{"compound": "slab model of the tetragonal HfO2 (101) surface (P42/nmc, free-standing, 5 cation layers)", "system": "indexed with a = 3.6 Å, b = 3.6 Å, c = 5.2 Å, coverage of 1 HCl per 45 Å² on each surface", "method": "r²SCAN+rVV10", "remark": "not checked against measurements", "avg. bond length (cation layer no. 1 from the surface, top/bottom avg.) [Å]": 2.140, "avg. bond length (cation layer no. 2 from the surface, top/bottom avg.) [Å]": 2.143, "avg. bond length (cation layer no. 3 from the surface, top/bottom avg.) [Å]": 2.146}
{"compound": "vacuum-separated ZrO2 (011) slab containing 8 cation planes and constructed from the non-centrosymmetric orthorhombic structure (space group Pca2_1)", "system": "polar direction c, strained -1.5% along both in-plane directions, no surface passivation, sides designated by the polarization of the bulk-truncated slab", "method": "r²SCAN+rVV10", "remark": "not checked against measurements; the film left that phase as it relaxed, and what it became depends on the search", "average bond length in cation layer 1 from the positive polar surface [Å]": 2.112, "average bond length in cation layer 2 from the positive polar surface [Å]": 2.140, "average bond length in cation layer 3 from the positive polar surface [Å]": 2.124, "average bond length in cation layer 4 from the positive polar surface [Å]": 2.131, "average bond length in cation layer 5 from the positive polar surface [Å]": 2.131, "average bond length in cation layer 6 from the positive polar surface [Å]": 2.124}